## rhombohedral Cs<sub>5</sub>CuSbAs [R3m]
PET-OMat-S (machine-learned potential) results
average volume per atom: 43.3 Å³/atom

## cubic Ca<sub>3</sub>PbF<sub>8</sub> [Pm-3m]
optPBE-vdW results
formation energy from the elements: -3.74 eV/atom